According to HSE06, La2Ag3Cu in Pmm2 has a density of states within about 0.4 eV of the Fermi level of 0.605 states/eV per atom.

At the HSE06 level, a neutral Vac_Zr center in ordered Hf0.5Zr0.5N in Pmmn (32-atom host supercell, chemical potentials taken from the elemental phases) (remark: doubtful: it includes the strain energy of another functional's geometry) shows a defect formation energy of 4.2 eV.

According to MS-B86bl, a 2D sheet of ZrTeS4 in C2/m (1-layer-thick film) (remark: doubtful) has a mean electron mass of 0.37 m_e.

According to PBEsol, Au substituting for Co (10-fold site) in NiCo2Ge2 in Pmma (1 in 12) (remark: doubtful) has a net spin moment of the cell of 0.925 μB.

According to PBEsol, a (001)-oriented VNbO4 surface in P2/c (7.5 Å slab) has a surface energy of 1.3 J/m2.

At the PBEsol level, a neutral Vac_Sn center (site 2 of 3) in Ba2Au3Sn4Ge in P-4m2 (30-atom host supercell, chemical potentials taken from the elemental phases) shows a defect formation energy of 1.3 eV.

At the r²SCAN level, a neutral Vac_Ga center in Sc2NiGa in P4/mmm (32-atom host supercell, chemical potentials taken from the elemental phases) shows a defect formation energy of 1.7 eV.

According to r2SCAN+SOC, a (100)-oriented Y5PdTe4 surface in I4/m (9.5 Å slab) has a surface energy of 0.9 J/m2.